Computed values

* ordered In0.5Al0.5P (P-4m2), Cr_Al: HSE06 hybrid DFT distance from the Cr atom to its nearest neighbour, P (charge +1) 2.34 Å, displacement of the Cr atom from the lattice site (charge +1) 0.01 Å, distance from the Cr atom to its nearest neighbour, P (charge 0) 2.39 Å, displacement of the Cr atom from the lattice site (charge 0) 0.13 Å, distance from the Cr atom to its nearest neighbour, P (charge -1) 2.44 Å, displacement of the Cr atom from the lattice site (charge -1) 0.01 Å
* Ga2O3 in the amorphous state, O atom (neighbours Ga at 1.75 Å (which has 4 O), Ga at 1.82 Å (3 O); 2.9 Å from the defect) at an O vacancy holding one H (charge -1; as H on metal; the missing O was bonded to 3 Ga; nearest metals Ga at 1.9 Å, Ga at 1.9 Å, Ga at 2.0 Å, Ga at 2.6 Å and Ga at 3.2 Å): LAK ΔSCF on r²SCAN geometries (remark: not checked against measurements; a learned potential made the glass; metals trap two of the electrons; without the cell's charged background, about 0.2 eV higher per unit of positive charge) core-level O 1s binding-energy shift (relative to its element's mean in the defect-free film) -0.84 eV
* clean Ru(0001) surface, one impact of a neutral 75 eV Ar atom, impact along the surface normal, target point offset 0.1 Å from the center of the largest top-layer opening, initial lateral distances 1.46 and 1.58 Å to top Ru atoms, substrate temperature 0 K, depths referenced to the highest host atom, positive inward: r²SCAN molecular dynamics (remark: one trajectory, not a mean) distance from the projectile to its nearest atom (at 22.5 fs) 1.61 Å, distance from the projectile to its nearest atom (at 27.3 fs) 1.45 Å, distance from the projectile to its nearest atom (at 30.5 fs) 1.29 Å, distance from the projectile to its nearest atom (at 40 fs) 1.97 Å, distance from the projectile to its nearest atom (at 62.2 fs) 2.50 Å, distance from the projectile to its nearest atom (at 92.5 fs) 3.33 Å
* gaseous Co(acac)(C4H6), name: (acetylacetonato)(butadiene)cobalt: binary-encounter-Bethe (BEB) theory on G0W0 levels//ωB97X-D3(BJ) (remark: not checked against measurements; spin-contaminated) peak total electron-impact ionization cross section 30.5 Å², electron energy at the peak of the ionization cross section 82 eV